Simulation summary

| formula | symmetry | functional | rigidity modulus [GPa] | Young's modulus of elasticity [GPa] |
|---|---|---|---|---|
| tetragonal NaRuO4 | I41/a | r2SCAN | 18 | 45 |
| LaRhCd3 | P21/m | r2SCAN | 23 | 61 |
| tetragonal Nb8Fe | I4/mmm | r2SCAN | 33 | 93 |
| tetragonal TiNbCu | P4/nmm | r2SCAN | 52 | 139 |
| Hg3BeS4 | I-42m | r2SCAN | 22 | 60 |
| Pt4SeS3 | P-4m2 | r2SCAN+rVV10 | 31 | 86 |
| orthorhombic Er2Cu2Pb | Cmmm | r2SCAN | 34 | 89 |
| YAgSn | P63mc | r2SCAN | 46 | 115 |
| orthorhombic Ta3Nb2Ru | Imma | r2SCAN | 65 | 178 |
| Cr3Si-type V3Ni | - | r2SCAN | 105 | 269 |
| tetragonal FeGaAl | I4mm | r2SCAN | 98 | 231 |
| orthorhombic Ca3Bi4 | Fdd2 | r2SCAN | 17 | 44 |
| monoclinic Cd2Zn2TeSe3 | C2 | r2SCAN | 21 | 55 |
| Hg2BeTe3 | Cmc21 | r2SCAN+rVV10 | 20 | 52 |
| α-V3S | - | r2SCAN | 104 | 268 |
| orthorhombic CaLaAuSi3 | Fmmm | r2SCAN | 56 | 137 |